## AlCuV₂ (I4/mmm)
AM05 results
average DOS within approximately ±0.2 eV of the Fermi level: 0.732 states/eV per atom
avg. Fermi velocity v_F: 3.477 10⁵ m/s

## CaPS₃ (R3̄)
rVV10 results
computed E_g: 2.60 eV

## HfScYMgO₆ (R3), -1.2% biaxial strain in the (0001) plane
DFT-LDA results
computed E_g: 4.55 eV

## W₂N (P6₃/mmc)
SevenNet-0 (machine-learned potential) results
V/N: 12.3 Å3/atom